[PBEsol] monoclinic Ta3NbN4O4 [No. 8]: energy of mixing from TaNO and NbNO in the C2/m structure = 3.791 meV/atom
[WC] monoclinic TaNb3N4O4 [No. 8] (remark: doubtful: it includes the strain energy of another functional's geometry): energy of mixing from TaNO and NbNO in the C2/m structure = 3.677 meV/atom